First-principles data

- PtTe (space group R-3m): r²SCAN, from the Fermi surface direction-averaged plasma frequency 5.86 eV
- PdPtSe4 (space group C2/m): r²SCAN+rVV10, from the Fermi surface direction-averaged plasma frequency 3.01 eV
- LiCu2Si (space group Fm-3m): r²SCAN, from the Fermi surface direction-averaged plasma frequency 7.78 eV
- Ba2HgCd2Bi3 (space group Cmcm): r²SCAN+rVV10, from the Fermi surface direction-averaged plasma frequency 3.16 eV
- YNiAsO (space group P4/nmm): r²SCAN, from the Fermi surface direction-averaged plasma frequency 4.09 eV
- Ho2Sb3Te (space group P4mm): r²SCAN+rVV10, from the Fermi surface direction-averaged plasma frequency 4.20 eV
- Sc3Zr2Si3 (space group P6_3/mcm): r²SCAN, from the Fermi surface direction-averaged plasma frequency 2.78 eV
- ThCoSi2 (space group Cmcm): r²SCAN, from the Fermi surface direction-averaged plasma frequency 4.11 eV
- η-Hf3N2 (space group R-3m): r²SCAN, from the Fermi surface direction-averaged plasma frequency 3.56 eV
- PdBe4Zn (space group P6_3mc): r²SCAN, from the Fermi surface direction-averaged plasma frequency 1.97 eV
- KTi3Bi3Te (space group R-3m): r²SCAN, from the Fermi surface direction-averaged plasma frequency 2.42 eV
- Y3Ag5 (space group P-62m): r²SCAN, from the Fermi surface direction-averaged plasma frequency 3.32 eV
- Ba3Ge3H2 (space group C2/m): r²SCAN+rVV10, from the Fermi surface direction-averaged plasma frequency 1.58 eV
- ZrPdIn (space group P-62m): r²SCAN+rVV10, from the Fermi surface direction-averaged plasma frequency 2.33 eV
- Sc3SnB (space group Pm-3m): r²SCAN, from the Fermi surface direction-averaged plasma frequency 1.48 eV
- Sr2Pr5Pt7 (space group Cmcm): r²SCAN+rVV10, from the Fermi surface direction-averaged plasma frequency 3.79 eV
- TaOs (space group P4/mmm): r²SCAN, from the Fermi surface direction-averaged plasma frequency 7.08 eV
- TaIr (space group Pmma): r²SCAN, from the Fermi surface direction-averaged plasma frequency 5.34 eV
- Ca3Ga5 (space group Cmcm): r²SCAN, from the Fermi surface direction-averaged plasma frequency 2.90 eV
- NaPt3O4 (space group Pm-3n): r²SCAN, from the Fermi surface direction-averaged plasma frequency 4.22 eV
- MnCu2P2 (space group P-4m2): r²SCAN, from the Fermi surface direction-averaged plasma frequency 5.00 eV
- ThMn2Si2 (space group I4/mmm): r²SCAN, from the Fermi surface direction-averaged plasma frequency 2.37 eV
- MoMnRuRh (space group P4mm): r²SCAN, from the Fermi surface direction-averaged plasma frequency 5.16 eV
- Sr3Mg5Hg6Te2 (space group R-3m): r²SCAN+rVV10, from the Fermi surface direction-averaged plasma frequency 3.74 eV